Computed values

Q: What does DSH give for the point defect Hf<sub>Sc</sub> in orthorhombic Y<sub>3</sub>ScO<sub>6</sub> (space group Cmc2<sub>1</sub>, No. 36) (substituted fraction x = 1/4)?
A: The theoretical maximum bandgap in the neighbourhood of the Fermi energy is 5.294 eV, the theoretical energy gap between occupied and unoccupied states is 1.266 eV, the total magnetization of the cell is 1 μ_B and the largest local magnetic moment (spin contribution) is 0.156 μ_B.

Q: What does GW (G0W0@r2SCAN) give for Hf substituting for Zr in K2Li2ZrTe4 (space group C2) (1 in 4)?
A: The theoretical maximum bandgap in the neighbourhood of the Fermi energy is 2.886 eV and the theoretical energy gap between occupied and unoccupied states is 2.886 eV.